Calculated properties

- one Sr atom on free-standing monolayer h-BN with a six-atom hole (one ring) whose 6 rim atoms each carry one H: RPBE on r2SCAN+rVV10 geometries (remark: the same calculation in r2SCAN+rVV10 missed its lab check) binding energy (at its deepest site, against the free atom, positive if bound) -0.18 eV, energy relative to the free atom (at the transition state for passing through) 1.93 eV, energy relative to an adatom on the pristine sheet (at its deepest site) 0.05 eV, energy relative to an adatom on the pristine sheet (at the transition state for passing through) 1.80 eV
- one Sr atom on free-standing monolayer 1H-WS2 with two S vacancies, one in each face and as close as they can be: RPBE on r2SCAN+rVV10 geometries (remark: the same calculation in r2SCAN+rVV10 missed its lab check) binding energy (at its deepest site, against the free atom, positive if bound) 2.41 eV, energy relative to the free atom (at the transition state for passing through) 6.48 eV, energy relative to an adatom on the pristine sheet (at its deepest site) -2.18 eV, energy relative to an adatom on the pristine sheet (at the transition state for passing through) 6.71 eV
- single Pd atom on freestanding 1T-ZrS₂ monolayer with two S vacancies at nearest sites on opposite faces: HSE06+rVV10 on r2SCAN+rVV10 geometries (remark: the same calculation in r2SCAN+rVV10 missed its lab check; the empty opening is metastable) binding energy (at its deepest site, against the free atom, positive if bound) 4.33 eV, energy relative to the free atom (at the transition state for passing through) -3.27 eV, energy relative to an adatom on the pristine sheet (at its deepest site) -0.83 eV, energy relative to an adatom on the pristine sheet (at the transition state for passing through) 0.23 eV
- single Li atom on freestanding 1H-MoTe₂ monolayer with one Te vacancy in the top Te layer: r2SCAN+rVV10 (remark: this method missed its lab check) binding energy (at its deepest site, against the free atom, positive if bound) 2.62 eV, energy relative to the free atom (at the transition state for passing through) -0.16 eV, energy relative to bulk Li (at its deepest site) -1.00 eV, energy relative to bulk Li (at the transition state for passing through) 1.46 eV, energy relative to an adatom on the pristine sheet (at its deepest site) -1.13 eV, energy relative to an adatom on the pristine sheet (at the transition state for passing through) 1.33 eV